DFT results

Compound	Space group	Case	Functional	Remark	ΔHf [eV atom⁻¹]
orthorhombic CrMoB2	Amm2	-	PBEsol	-	-0.53
trigonal Cd6Se5Te	P-3m1	-	vdW-DF-C09	doubtful: it includes the strain energy of another functional's geometry	-0.47
tetragonal MgPd5Cd2	I4/mmm	-	HSE06	-	-0.61
rhombohedral ordered InAs0.8Sb0.2	R-3m	-	PET-OMAD-S (machine-learned potential)	-	-0.05
rhombohedral Cs3K2AuP2	R-3m	-	HSE06	-	-0.34
rhombohedral Ti2PtNiSi2	R3m	-	PBEsol	-	-0.88
tetragonal ordered Sr2Zn0.5Cd0.5Pb2OS6	P-4	-	LDA	doubtful: it includes the strain energy of another functional's geometry	-1.07
cubic CrAl	Fd-3m	-	mBEEF	-	-0.15
trigonal ordered Ga0.5Al1.5BN3	P3m1	-	r2SCAN	-	-1.09
Ni5B2	Cmmm	spins ferromagnetic	HSE06	doubtful	-0.12
rhombohedral LaRu12B6	R-3m	-	r2SCAN+SOC	-	-0.27
PbGe2SeTe2	I4/mmm	-	vdW-DF-cx	doubtful: it includes the strain energy of another functional's geometry	-0.22
VSnO2	R-3m	-	HSE06	-	-1.92
monoclinic Ni5AgCu4Al2	Cm	-	r2SCAN	-	-0.17
rhombohedral ordered Sc0.6In0.2Al0.2N	R3m	-	LAK	doubtful: it includes the strain energy of another functional's geometry	-1.44
monoclinic ordered Si0.125Ge0.875	Cm	-	AM05	-	0.02
tetragonal V5Cr4	I4/mmm	-	SCAN	doubtful: it includes the strain energy of another functional's geometry	-0.08
monoclinic C16H12S2	P21	-	r2SCAN+D3(BJ)-ATM	-	-0.06
tetragonal Cs2TaOBr5	I4mm	-	MACE-MPA-0 (machine-learned potential)	-	-1.77
tetragonal WPt6Sn	P4/mmm	-	SCAN+rVV10	-	-0.27
orthorhombic TiTa2Mo	Immm	-	rMS-RPBEl	-	-0.07
Sc3Cd2In	P4/mmm	-	BEEF-vdW	-	-0.30
tetragonal Mo3Ta5	P4/mmm	-	PBEsol	-	-0.16
monoclinic CuBiO2	P21/m	-	SevenNet-0 (machine-learned potential)	-	-0.96